Computed values

- tetragonal BaEuH₂I₂ (#99), 151Eu Mössbauer spectrum: r²SCAN+rVV10 isomer shift against EuF3 (Eu) -13.8 mm/s, quadrupole coupling (Eu) 9.56 mm/s, field gradient Vzz (Eu) 7.60 ×10²¹ V/m², field gradient's asymmetry (Eu) 0.00
- monoclinic EuS₆Y₃ (#11), 151Eu Mössbauer spectrum: r2SCAN meta-GGA isomer shift against EuF3 (Eu) -5.1 mm/s